At the HSE06 level, CeZnGeO (P4/nmm, no. 129) shows a sizes of the largest moments within atomic spheres (Ce) of 0.83 μB. At the r2SCAN level, TiNbGe (P6̄2m, no. 189) shows a unscreened plasma energy of free electrons of 2.03 eV, a least unscreened plasma energy over polarisations of 1.72 eV, a lowest plasmon of 19.24 eV, a plasmonic quality −ε1/ε2 at 633 nm of 0.15, a sunlight absorbed by an opaque piece of 43 % and a daylight through a 10 nm film of 21 %. At the r2SCAN level, Ca₂Pt₃Zn₄In (P4̄m2, no. 115) shows a volume of 19.1 Å³/atom. According to r2SCAN+U, V₃MoO₆ (R3, no. 146) has an energy of formation of -2.35 eV/atom.